[rev-vdW-DF2] Ru(tmm)(CO)3 adsorbed on Al-terminated RuAl(100) precovered with 14.9 Al per nm², 1.61 nm² cell, tmm: trimethylenemethane (remark: the surface itself rearranges; an adsorbed state may be short-lived; the layer is metastable): shortest Ru–Al bond length between adsorbate and surface = 2.45 angstrom, shortest C–Al bond length between adsorbate and surface = 1.98 angstrom, shortest O–Al bond length between adsorbate and surface = 1.86 angstrom, r_max(Ru–C), adsorbate-internal bonds = 2.43 angstrom, maximum C-C bond length within the adsorbate = 1.50 angstrom, r_max(C–O), adsorbate-internal bonds = 1.47 angstrom